When dissociative ionization of gaseous CrS by electron impact to form Cr⁺ + S + 2 e⁻ is calculated with ωB97M-V//ωB97X-D3(BJ) (remark: not checked against measurements; spin-contaminated), the thermochemical threshold energy at 0 K is 9.87 eV.

We ran transition-state theory on r²SCAN+rVV10 on the reaction O-H* + HfI4 → O-HfI3* + HI on methylated amorphous SiO2 (a model of SiOCH), with 2.8 Si-CH3 and 1.4 OH per nm² (1.45 nm² cell, gas at 10 Pa) (remark: this method missed its lab check on sticking probabilities; one patch of a glass that a learned potential made; the slab may have a lower form) and found that its log10 of the net rate per site in s⁻¹, ignoring competing reactions (150 °C) is 3.6, its log10 of the net rate per site in s⁻¹, ignoring competing reactions (250 °C) is 2.7, its log10 of the net rate per site in s⁻¹, ignoring competing reactions (350 °C) is 2.0 and its log10 of the net rate per site in s⁻¹, ignoring competing reactions (450 °C) is 1.6.

When H atom transfer from adsorbed NH2 to the Si-terminated NbSi2(10-12) surface, leaving NH* is calculated with RPBE//rev-vdW-DF2 (remark: not checked against measurements; the surface itself rearranges), the reaction energy (each species adsorbed separately) is -0.03 eV.

When an ordered monolayer of the carboxylic acid C12H22O2 (R-COOH → RCOO* + ½ H2, R = undec-10-enyl) on bare Cu(111) (3.64 molecules per nm², 1 per cell) is calculated with r²SCAN+rVV10 on rev-vdW-DF2 geometries (remark: not checked against measurements), the reaction energy per molecule (from the uncoated surface and the gas, negative if favourable) is -1.65 eV and the work function of the uncoated surface is 4.95 eV.

We ran LAK on r²SCAN geometries on an H atom (of a hydroxyl; nearest O at 0.995 and 1.73 Å; its O has Ga at 1.87 Å (which has 5 O), In at 2.09 Å (6 O)) at an O vacancy holding two H (charge +2; as one H on metal and a hydroxyl; the missing O was bonded to 2 In, 1 Ga and 1 Zn; nearest metals In at 2.0 Å, Zn at 2.1 Å, Ga at 2.3 Å, In at 2.8 Å and Zn at 3.2 Å) in amorphous InGaZnO4 (remark: such values missed their lab check, which had only other elements; a learned potential made the glass) and found that its quadrupole coupling C_Q of ²H is 0.201 MHz and its field-gradient asymmetry η is 0.12.

We ran harmonic transition-state theory on r²SCAN+rVV10//rev-vdW-DF2 on H2* + F* → HF* + H* on Mo(110) (10.7 F/nm² precoverage) (periodic surface cell of 1.12 square nanometres) (remark: the same calculation in rev-vdW-DF2 missed its lab check on clean surfaces' barriers; an adsorbed state may be short-lived; the layer rearranges into a higher form than its reference, and a lower one may exist; the layer has a lower arrangement that the search missed) and found that its log10 of the forward rate constant in s⁻¹ (200 °C, per site at unit coverages) is 2.5, its log10 of the forward rate constant in s⁻¹ (300 °C, per site at unit coverages) is 4.3 and its log10 of the forward rate constant in s⁻¹ (400 °C, per site at unit coverages) is 5.6.

We ran r²SCAN+rVV10 on the reaction (O)2AlMe* + H2O → (O)2Al(OH)* + CH4 (co-reactant's ligand exchange; following O-H* + AlMe3 → O-AlMe2* + CH4 and then O-H* + O-AlMe2* → (O)2AlMe* + CH4; the grafted Al is bonded to one Al, two O and one OH of the surface) on hydroxylated α-Al2O3(0001) with 15.3 bridging OH/nm² (1.37 nm² simulation cell) and found that its length of the new Al-O bond in the product is 1.70 Å and its length of the new H-O bond in the product is 0.96 Å.

We ran DFT-r2SCAN on Ta [Im-3m] (under (001)[100] shear, all other stress components relaxed) and found that its volume change (at 21% shear strain) is 1.5 %, its volume change (at 21.9% shear strain) is 1.6 % and its volume change (at 22.3% shear strain) is 1.7 %.

We ran DFT-r2SCAN on an O atom (bonded to 4 In; 2.89 Å from the defect) at an O vacancy holding two H (charge +2; as one H on metal and a hydroxyl; the missing O was bonded to 2 In, 1 Ga and 1 Zn; nearest metals In at 2.0 Å, In at 2.2 Å, Ga at 2.2 Å, Zn at 2.9 Å and Ga at 3.4 Å) in amorphous In-Ga-Zn oxide (In:Ga:Zn = 3:1:2) (remark: such values missed their lab check; a learned potential made the glass) and found that its quadrupole coupling C_Q of ¹⁷O is 1.82 MHz and its field-gradient asymmetry η is 0.44.

When the removal of one surface atom as ZnF2(g) on hydroxylated wurtzite ZnO(0001), with 5.6 bridging OH per nm², after replacing 1.8 OH per nm² by F (1.08 nm² cell) is calculated with RPBE//r²SCAN+rVV10 (remark: not checked against measurements; an upper bound; the polar slab has an unscreened field), the removal energy (at the easiest site found, with any ligands taken from the surface) is 2.89 eV.

We ran r²SCAN-D4//ωB97X-D3(BJ) on the gas-phase ion-pair formation e⁻ + GaH3(NHMe2) → GaH3⁻ + HNMe2⁺ + e⁻ (remark: not checked against measurements) and found that its thermochemical threshold energy at 0 K is 8.59 eV.

When C at the coincidence interface of Rh(111) with bcc Ta(110) (one solute atom per 0.75 nm², matched at 6:5 surface cells, rotated by 19.5°, Ta strained by -0.4% and -2.4%) is calculated with DFT-r2SCAN (remark: not checked against measurements; an idealized interface, with no sites tried inside the Ta; the host has moments that may be an artifact; the conductor would break within itself first), the free-surface segregation energy from an interstitial site in bulk Rh (negative if bound) (solute on the Rh fracture surface) is -0.74 eV.

When the reaction N-H* + HfCpCl3 → N-Hf(C5H5)Cl2* + HCl (HfCpCl3 = trichloro(cyclopentadienyl)hafnium) at a full inhibitor layer of acetic acid (bound by AcOH + NH2* → C2H3O2* + NH3; 4.3 per nm²) on amorphous Si3N4 surface with 4.3 NH2 nm⁻² and 4.3 NH nm⁻² (1.16 nm² periodic slab model) is calculated with r²SCAN+rVV10 (remark: one patch of a glass that a learned potential made; the slab has a lower form), the reacting H-Cl distance at the transition state is 1.38 Å, the reacting Hf-N distance at the transition state is 2.13 Å, the reacting N-H distance at the transition state is 1.68 Å and the reacting Hf-Cl distance at the transition state is 3.55 Å.

When AlF2I adsorbed on the Al/Ir-terminated IrAl(110) surface is calculated with detailed balance with unit sticking on r²SCAN+rVV10//rev-vdW-DF2 (remark: the same calculation in rev-vdW-DF2 missed its lab check on binding energies; a pose with a barely broken bond is lower; some starts fell apart, so it may be short-lived), the log10 of the desorption rate constant in s⁻¹ (200 °C) is -13.3, the log10 of the desorption rate constant in s⁻¹ (300 °C) is -8.0 and the log10 of the desorption rate constant in s⁻¹ (400 °C) is -4.3.

When AlH(N(CH3)2)2 adsorbed on Al-terminated Al3Ti(110) is calculated with detailed balance with unit sticking on optB88-vdW//rev-vdW-DF2 (remark: the same calculation in rev-vdW-DF2 missed its lab check on binding energies), the log10 of the desorption rate constant in s⁻¹ (200 °C) is -9.2, the log10 of the desorption rate constant in s⁻¹ (300 °C) is -4.2 and the log10 of the desorption rate constant in s⁻¹ (400 °C) is -0.7.

We ran DD-RSH-CAM on zinc at an interstitial site (Zn_i) in tetragonal ZrO2 (remark: a further charge may be stable; a lower state may be missing; this method missed its lab check) and found that its highest stable charge is 2 e and its lowest stable charge is 0.00 e.

We ran harmonic transition-state theory on optB88-vdW//rev-vdW-DF2 on the reaction SiFI2* → SiFI* + I* on Ni-terminated δ-Ni2Si(100) (axes b < a < c) (remark: the same calculation in rev-vdW-DF2 missed its lab check on barriers; no saddle, as the path falls straight to the products) and found that its log10 of the forward rate constant in s⁻¹ (200 °C) is 11.7, its log10 of the forward rate constant in s⁻¹ (300 °C) is 11.8 and its log10 of the forward rate constant in s⁻¹ (400 °C) is 11.9.

We ran HSE06 + Boltzmann transport with a constant mean free path on LuNiBC [P4/nmm] (crystal structure from r2SCAN) (remark: not checked against measurements) and found that its transverse orbital magnetoresistance Δρ/ρ (averaged over three axes, with field times mean free path at 100 T nm) is 0.31 %, its transverse orbital magnetoresistance Δρ/ρ (averaged over three axes, with field times mean free path at 1000 T nm) is 14 %, its longitudinal orbital magnetoresistance Δρ/ρ (averaged over three axes, with field times mean free path at 100 T nm) is 0.049 % and its longitudinal orbital magnetoresistance Δρ/ρ (averaged over three axes, with field times mean free path at 1000 T nm) is 1.5 %.

We ran DD-PBE0 on HSE06 geometries on nitrogen at a substitutional site adjacent to oxygen at an interstitial site (N_Si–O_i) in diamond cubic Si [Fd-3m] (charge 0, spin 1/2, about C1 symmetry, nucleus: Si with 4 Si at 2.35 to 2.36 Å, 3.72 Å from the atom with the most spin) and found that its net spin on the atom (in its Voronoi cell) is 0.036 electrons.

When the reaction Hf* + HCOOH(g) → Hf(HCOO)* + H* (on O) at a top Hf atom (originally bonded to 6 O) on bare monoclinic HfO2(-111) (1.31 nm² cell) is calculated with r²SCAN+rVV10 (remark: not checked against measurements), the reaction energy of the ligand's uptake is -2.95 eV.

When Mo_i in amorphous Ta2O5 (charge state +1, EF at midgap, averaged over the lowest-energy site of each cell) is calculated with PBEsol on r²SCAN geometries (remark: not checked against measurements; a learned potential made the glass), the solution energy (against bulk Mo) is 1.25 eV and the solution energy (against a free Mo atom) is -5.87 eV.

When one adsorbed Co atom on an Pt(111) substrate is calculated with r²SCAN+rVV10 (remark: this method missed its lab check on metal adatoms; the program warned about an electronic state), the adsorption energy from the free atom (negative if bound) is -4.154 eV.

When an aluminum-on-hafnium substitution (AlHf) in ordered Hf0.5Zr0.5O2 [Pc] (polar orthorhombic phase, Hf and Zr in alternate (001) planes, charge 0, spin 1/2, about C1 symmetry, nucleus: O with 2 Hf at 2.01 to 2.23 Å and 1 Zr at 2.17 Å, 2.67 Å from the atom with the most spin) is calculated with r²SCAN on HSE06 geometries (remark: a lower, rearranged state exists), the quadrupole coupling eQVzz/h of ¹⁷O is 1.64 MHz and the net spin on the atom (in its Voronoi cell) is 0.071 electrons.

We ran r²SCAN+rVV10//rev-vdW-DF2 on CH2C(O)CHCC adsorbed on Sc/Si-terminated ScSi(010) (axes c < a < b) (remark: the same calculation in rev-vdW-DF2 missed its lab check) and found that its formation energy (against CH4(g), H2O(g) and H2(g)) is 5.79 eV.